Computed values

crystal & space group & system & theory & remark & result \\
\hline
m-hafnium dioxide & - & Tiᵢ center, total spin moment of 0 μB in the +2 charge state and 1 μB in the +1 charge state & HISS & the spin is unsure; a lower electronic state was found; the host also self-traps holes; such values missed their lab check & emission width at 0 K (hole capture at charge +1) 0.51 eV \\
c-silicon & - & Cr(Si) center, total spin moment of 2 μB in the 0 charge state and 3 μB in the -1 charge state & r2SCAN & may be a broken-symmetry spin state; one charge would lose its carrier to a band; such values missed their lab check & emission width at 0 K (hole capture at charge -1) 0.11 eV \\
beta-silicon nitride & P6₃/m, No. 176 & Tiᵢ center, total spin moment of 3 μB in the +1 charge state and 2 μB in the 0 charge state & DD-r2SCAN & one charge is never the lowest (negative U); such values missed their lab check & emission width at 0 K (hole capture at charge 0) 0.62 eV \\
4H-SiC & P63mc & Au on Si's site, on the hexagonal site of Si, net spin 2 μB at charge -1 and 1 μB at charge -2 & DD-r2SCAN & such values missed their lab check & emission width at 0 K (electron capture at charge -1) 0.29 eV; emission width at 0 K (hole capture at charge -2) 0.31 eV \\